[PBE0-D3(BJ)//ωB97X-D3(BJ)] gas-phase ligand exchange Ti(CH3)2Cp2 + AlH3 → TiH(CH3)2Cp + AlH2Cp (remark: not checked against measurements): enthalpy of the singlet transition state for step 1 of 2 relative to the separated reactants at 298 K = 29.5 kJ mol⁻¹
[PW6B95-D3(BJ)//ωB97X-D3(BJ)] WOCl4 + Ga(CH3)3 → WO(CH3)Cl3 + Ga(CH3)2Cl (gas-phase ligand exchange) (remark: not checked against measurements; one step's saddle wasn't found in DFT): enthalpy of the singlet transition state for step 2 of 2 relative to the separated reactants at 298 K = -5.0 kJ mol⁻¹
[ωB97M-V//ωB97X-D3(BJ)] gas-phase ligand exchange Rh(acac)(cod) + AlCl3 → Rh(cod)Cl + Al(acac)Cl2, acac: acetylacetonate, cod: 1,5-cyclooctadiene (remark: not checked against measurements; a lower saddle may exist; a far lower saddle may exist): enthalpy of the singlet transition state for step 1 of 2 relative to the separated reactants at 298 K = -45.0 kJ mol⁻¹
[ωB97M-V//ωB97X-D3(BJ)] the gas-phase oxidative addition RhCl3 + GeH4 → RhH(GeH3)Cl3 (remark: this method missed its lab check on activation energies; a ground state's spin is unsure; part of the path wasn't followed, so the barrier may be higher): 298 K enthalpy of the transition structure on the singlet PES relative to infinitely separated reactants = -35.7 kJ mol⁻¹
[ωB97M-V//ωB97X-D3(BJ) (ωB97X-V for some structures)] gas-phase ligand exchange Ru(C2H5)Cp(CO)2 + Al(CH3)3 → Ru(C2H5)(CH3)(CO)2 + Al(CH3)2Cp (remark: not checked against measurements; DFT didn't confirm the whole path): enthalpy of the singlet transition state for step 1 of 2 relative to the separated reactants at 298 K = 112.0 kJ mol⁻¹
[ωB97M-V//ωB97X-D3(BJ)] gas-phase ligand substitution of PtF6 with SiH3N(CH3)2, giving Pt(N(CH3)2)F5 and releasing SiH3F (remark: not checked against measurements; one step's saddle wasn't found in DFT; strong spin-orbit coupling is left out): ΔHTS (T = 298 K, triplet, step 2/2, rel. to separated reactants) = -244.4 kJ mol⁻¹
[PBE0-D3(BJ)//ωB97X-D3(BJ)] HfI4 + BCl3 → HfClI3 + BCl2I (gas-phase ligand exchange) (remark: not checked against measurements): enthalpy of the singlet transition state for step 2 of 2 relative to the separated reactants at 298 K = 21.2 kJ mol⁻¹
[r2SCAN-D4//ωB97X-D3(BJ)] the gas-phase ligand exchange Hf(N(CH3)2)3Cp + BH3 → HfH(N(CH3)2)2Cp + BH2N(CH3)2 (remark: not checked against measurements): enthalpy of the singlet transition state for step 2 of 2 relative to the separated reactants at 298 K = -130.4 kJ mol⁻¹
[r2SCAN-D4//ωB97X-D3(BJ)] gas-phase ligand exchange Rh(Me-amd)(CO)2 + SiH3N(CH3)2 → Rh(N(CH3)2)(CO)2 + SiH3N(C(CH3)(NCH3))(CH3), Me-amd: N,N'-dimethylacetamidinate (remark: not checked against measurements): enthalpy of the singlet transition state for step 1 of 2 relative to the separated reactants at 298 K = 10.0 kJ mol⁻¹
[PBE0-D3(BJ)//ωB97X-D3(BJ)] gas-phase reaction Pt(OH)F5 + H2O → Pt(OH)2F4 + HF (remark: the same calculation in ωB97M-V missed its lab check on activation energies; strong spin-orbit coupling is left out): ΔHTS (T = 298 K, triplet, step 2/2, rel. to separated reactants) = 51.9 kJ mol⁻¹
[PBE0-D3(BJ)//ωB97X-D3(BJ)] the gas-phase protolysis TaCp(CO)4 + HI → TaI(CO)4 + CpH (remark: the same calculation in ωB97M-V missed its lab check on activation energies; DFT didn't confirm the whole path; part of the path wasn't followed, so the barrier may be higher): 298 K enthalpy of the transition structure on the singlet PES relative to infinitely separated reactants = 121.7 kJ mol⁻¹
[PW6B95-D3(BJ)//ωB97X-D3(BJ)] ReF6 + BH3 → ReHF5 + BH2F (gas-phase ligand exchange) (remark: not checked against measurements; strong spin-orbit coupling is left out): H(TS) − H(separated reactants) at 298 K, doublet path, step 1 of 2 = 23.2 kJ mol⁻¹